DFT results

Within r2SCAN, cubic Hf4Co7Ge6 (Im-3m) (remark: metallic, and in good metals electrons carry most of the heat) is found to have a B/G ratio of 1.58, a longitudinal sound velocity of 5.43 km s⁻¹, a shear sound velocity of 3.18 km s⁻¹, a Debye-averaged speed of sound of 3.53 km s⁻¹, a Debye temperature T_D of 436 K and a κ_ph,min of 1.1 W/(m·K).
Within r2SCAN, orthorhombic LaCo5P3 (Cmcm) (remark: metallic, and in good metals electrons carry most of the heat) is found to have a B/G ratio of 1.86, a longitudinal sound velocity of 6.37 km s⁻¹, a shear sound velocity of 3.57 km s⁻¹, a Debye-averaged speed of sound of 3.97 km s⁻¹, a Debye temperature T_D of 502 K and a κ_ph,min of 1.4 W/(m·K).
tetragonal CH2N4O (P41212) was studied in r²SCAN+rVV10, where its B/G ratio equals 2.20, its longitudinal sound velocity equals 3.62 km s⁻¹, its shear sound velocity equals 1.93 km s⁻¹, its Debye-averaged speed of sound equals 2.15 km s⁻¹, its Debye temperature T_D equals 299 K and its κ_ph,min equals 0.90 W/(m·K).
Within r2SCAN, ScMg2Pt3 (P4/mmm) (remark: metallic, and in good metals electrons carry most of the heat) is found to have a B/G ratio of 3.10, a longitudinal sound velocity of 4.15 km s⁻¹, a shear sound velocity of 1.97 km s⁻¹, a Debye-averaged speed of sound of 2.22 km s⁻¹, a Debye temperature T_D of 261 K and a κ_ph,min of 0.70 W/(m·K).
trigonal SrZn2N2 (P-3m1) was studied in r2SCAN, where its B/G ratio equals 1.47, its longitudinal sound velocity equals 6.18 km s⁻¹, its shear sound velocity equals 3.69 km s⁻¹, its Debye-averaged speed of sound equals 4.09 km s⁻¹, its Debye temperature T_D equals 512 K and its κ_ph,min equals 1.3 W/(m·K).
monoclinic BaIn3Bi4 (C2/m) was studied in r²SCAN+rVV10 (remark: metallic, and in good metals electrons carry most of the heat), where its B/G ratio equals 4.88, its longitudinal sound velocity equals 2.46 km s⁻¹, its shear sound velocity equals 0.99 km s⁻¹, its Debye-averaged speed of sound equals 1.12 km s⁻¹, its Debye temperature T_D equals 104 K and its κ_ph,min equals 0.24 W/(m·K).
Within r2SCAN, tetragonal SrCa2GeO (P4/mmm) is found to have a B/G ratio of 1.21, a longitudinal sound velocity of 5.74 km s⁻¹, a shear sound velocity of 3.60 km s⁻¹, a Debye-averaged speed of sound of 3.97 km s⁻¹, a Debye temperature T_D of 418 K and a κ_ph,min of 0.90 W/(m·K).
Within r2SCAN, tetragonal LaRhPdGe2 (P4/nmm) (remark: metallic, and in good metals electrons carry most of the heat) is found to have a B/G ratio of 2.42, a longitudinal sound velocity of 4.81 km s⁻¹, a shear sound velocity of 2.48 km s⁻¹, a Debye-averaged speed of sound of 2.78 km s⁻¹, a Debye temperature T_D of 310 K and a κ_ph,min of 0.76 W/(m·K).
orthorhombic Cr2AsN (Pmmn) was studied in r2SCAN, where its B/G ratio equals 1.51, its longitudinal sound velocity equals 6.64 km s⁻¹, its shear sound velocity equals 3.94 km s⁻¹, its Debye-averaged speed of sound equals 4.36 km s⁻¹, its Debye temperature T_D equals 562 K and its κ_ph,min equals 1.5 W/(m·K).
Within r2SCAN, tetragonal CaMg14Hf (P4/mmm) (remark: metallic, and in good metals electrons carry most of the heat) is found to have a B/G ratio of 2.42, a longitudinal sound velocity of 4.98 km s⁻¹, a shear sound velocity of 2.57 km s⁻¹, a Debye-averaged speed of sound of 2.88 km s⁻¹, a Debye temperature T_D of 300 K and a κ_ph,min of 0.69 W/(m·K).
hexagonal CaLaNi4Si2 (P-6m2) was studied in r2SCAN (remark: metallic, and in good metals electrons carry most of the heat), where its B/G ratio equals 2.31, its longitudinal sound velocity equals 5.21 km s⁻¹, its shear sound velocity equals 2.73 km s⁻¹, its Debye-averaged speed of sound equals 3.05 km s⁻¹, its Debye temperature T_D equals 353 K and its κ_ph,min equals 0.90 W/(m·K).
tetragonal TaMnIr2 (P4/mmm) was studied in r2SCAN (remark: metallic, and in good metals electrons carry most of the heat), where its B/G ratio equals 2.08, its longitudinal sound velocity equals 4.84 km s⁻¹, its shear sound velocity equals 2.62 km s⁻¹, its Debye-averaged speed of sound equals 2.92 km s⁻¹, its Debye temperature T_D equals 354 K and its κ_ph,min equals 0.93 W/(m·K).
trigonal SrCaMg2Sn2 (P3m1) was studied in r2SCAN (remark: metallic, and in good metals electrons carry most of the heat), where its B/G ratio equals 1.25, its longitudinal sound velocity equals 4.44 km s⁻¹, its shear sound velocity equals 2.76 km s⁻¹, its Debye-averaged speed of sound equals 3.05 km s⁻¹, its Debye temperature T_D equals 297 K and its κ_ph,min equals 0.60 W/(m·K).
Within r2SCAN, orthorhombic Cu3MnSe2S2 (Cmm2) is found to have a B/G ratio of 1.87, a longitudinal sound velocity of 3.85 km s⁻¹, a shear sound velocity of 2.15 km s⁻¹, a Debye-averaged speed of sound of 2.40 km s⁻¹, a Debye temperature T_D of 259 K and a κ_ph,min of 0.60 W/(m·K).
Within r2SCAN, orthorhombic Y2HfS5 (Pnma) is found to have a B/G ratio of 1.85, a longitudinal sound velocity of 5.47 km s⁻¹, a shear sound velocity of 3.07 km s⁻¹, a Debye-averaged speed of sound of 3.41 km s⁻¹, a Debye temperature T_D of 373 K and a κ_ph,min of 0.87 W/(m·K).
triclinic Li8Nb2O9 (P-1) was studied in r2SCAN, where its B/G ratio equals 1.49, its longitudinal sound velocity equals 7.51 km s⁻¹, its shear sound velocity equals 4.47 km s⁻¹, its Debye-averaged speed of sound equals 4.94 km s⁻¹, its Debye temperature T_D equals 696 K and its κ_ph,min equals 2.0 W/(m·K).